compound	case	method	remark	result
the reaction NH2* → NH* + H* on N-terminated ε-TaN(10-11)	-	r2SCAN+rVV10//rev-vdW-DF2	the same calculation in rev-vdW-DF2 missed its lab check	intrinsic activation energy of the surface step, from the adsorbed reactant 1.03 eV
Pca2_1 ZrO₂ (011) slab in vacuum (8 cation layers)	polarization along c, NH substituted for O on both surfaces, 3 per surface per 38 Å² cell	one-shot HSE06 on r2SCAN+rVV10 orbitals and geometries	this method missed its lab check; it may have no barrier to the lower form; sensitive to the arrangement of H; only metastable; the k-mesh can miss a band edge	ionisation energy I from bulk Ev at the surface with positive bound charge 5.79 eV; ionization energy from the bulk VBM at the negative polar surface 6.81 eV
polar orthorhombic (Pca21) ZrO2 with Ga on 6.25% of the cation sites and Ta on 6.25% of the cation sites	stress-free, one quasi-random Zr28Ga2Ta2O64 cell	HSE06	not checked against measurements	unit-cell edge length a 5.280 Å; cell parameter b 5.028 Å; cell length c 5.063 Å
bare Ru(0001)	HCOOH adsorbed, 1.01 nm² cell	optB88-vdW//r2SCAN+rVV10	not checked against measurements	molecular adsorption energy (negative if bound) -0.84 eV